1. ordered ZnSe₀.₈S₀.₂ [No. 160]: r2SCAN meta-GGA G-modulus 31 GPa, modulus of elasticity 81 GPa
2. Sc₅Se₆S₂ [No. 4]: r2SCAN meta-GGA G-modulus 25 GPa, modulus of elasticity 64 GPa
3. IrRe₃Y₂ [No. 166]: r2SCAN meta-GGA G-modulus 60 GPa, modulus of elasticity 163 GPa
4. SnPt₂Pd₄Si₂ [No. 6]: r2SCAN meta-GGA G-modulus 51 GPa, modulus of elasticity 140 GPa
5. HgAuPd₆ [No. 12]: r2SCAN meta-GGA G-modulus 43 GPa, modulus of elasticity 120 GPa
6. Al₂₃LuB₄₈ [No. 166]: DFT (PBEsol) G-modulus 122 GPa, modulus of elasticity 302 GPa
7. Bi₂OF₄ [No. 63]: r2SCAN meta-GGA G-modulus 28 GPa, modulus of elasticity 76 GPa
8. Ta6Ga2Ge9As [C2]: r2SCAN meta-GGA G-modulus 116 GPa, modulus of elasticity 281 GPa